Computed values

crystal; space group; system; method; remark; result
Co1 H2 Pr1 Sn1; #194; -; r²SCAN; "4f moments left out; the magnetic order is undecided"; magnetic moment per atom 0.00 μ_B/atom
Al1 W3; #223; (221) surface plane; r²SCAN; -; γ_surf 3.39 J m⁻²
Al1 Fe1 O6 Te1; #113; -; r²SCAN; -; E_f -1.89 eV per atom
Sc3WO6; Ia-3; -; r2SCAN+U; -; E_f -3.36 eV per atom
Mo2 O7 W1; #14; -; r2SCAN+rVV10; -; "density ρ 7.20 g/cc; E_compound − E_competing phases 22 meV atom⁻¹; cohesive energy 6.24 eV per atom; DOS at the Fermi level 0.14 per eV per atom"
Sr4NiO5; C2/m; no spin; r2SCAN+U; -; E_f -2.64 eV per atom
Fe5Al6; Immm; -; r²SCAN; -; E_f -0.20 eV per atom
vanadium disilicide; #70; -; r²SCAN; -; magnetic moment per atom 0.00 μ_B/atom
Ag1 Ca1 Cl4 Cu1; #62; -; r²SCAN; -; E_f -1.48 eV per atom
Co1 Ga2 O6 Pt1; #2; -; r2SCAN+U; -; "largest atom-resolved magnetic moment 2.45 μB; saturation magnetization 0.00 T; magnetic energy difference ΔE = E_other − EFM (lowest-energy other order) -5 meV per magnetic atom"
Nb2 O5 Ti1; #1; -; r2SCAN+U; -; average volume per atom 11.9 A^3/atom
B6 Ta3 Zr1; #38; -; r²SCAN; -; magnetic moment per atom 0.00 μ_B/atom